Simulation summary

r²SCAN run on Si substituting for Al at the coincidence interface of Al3Sc(111) with Si-terminated 3C-SiC(111), 1.16 nm² of interface per solute atom, surface cell ratio 4:13, relative rotation 13.9°, residual SiC strain 4.1% / 4.1% (remark: not checked against measurements; an idealized interface, with no sites tried inside the SiC; the conductor would break within itself first) finished: substitutional-solute segregation energy to the Al3Sc fracture surface from bulk Al3Sc (negative for favorable segregation) = -0.56 eV
r²SCAN run on W_Al at the Al3Sc(111)//Ru(0001) CSL interface, one impurity atom per 0.87 nm², near-coincidence match of 3:13 surface cells, in-plane rotation 16.1°, misfit accommodated by straining the ruthenium 2.7% and 2.7% (remark: not checked against measurements; an idealized interface, with no sites tried inside the Ru; the conductor would break within itself first) finished: substitutional-solute segregation energy to the Al3Sc fracture surface from bulk Al3Sc (negative for favorable segregation) = 0.12 eV